Simulation summary

We ran r2SCAN on HSE06 geometries on a Tc-on-Zn substitution in wurtzite ZnO (charge +3, spin 1, about C3v symmetry, nucleus: Tc with 5 O at 1.83 to 2.11 Å, part of the defect and with the most spin) and found that its net spin on the atom (in its Voronoi cell) is 1.481 electrons. We ran PBEsol on HSE06 geometries on the titanium-zinc pair (TiAl–ZnAl) in wurtzite AlN (P6₃mc, No. 186) (charge -1, spin 1/2, about Cs symmetry, nucleus: Ti with 4 N at 1.90 to 2.10 Å, part of the defect and with the most spin) and found that its net spin on the atom (in its Voronoi cell) is 0.796 electrons. We ran r2SCAN on HSE06 geometries on the scandium-tantalum pair (ScHf–TaHf) in monoclinic HfO₂ (P2₁/c, No. 14) (charge -1, spin 1/2, about C1 symmetry, nucleus: Sc with 7 O at 2.06 to 2.34 Å, part of the defect, 3.25 Å from the atom with the most spin) and found that its net spin on the atom (in its Voronoi cell) is 0.003 electrons. When the vacancy-hydrogen pair (V_{Ga}–Hᵢ) in zinc blende GaP (charge -1, spin 1/2, about Cs symmetry, nucleus: Ga with 4 P at 2.35 to 2.38 Å, 2.35 Å from the atom with the most spin) is calculated with r2SCAN on HSE06 geometries, the net spin on the atom (in its Voronoi cell) is 0.002 electrons.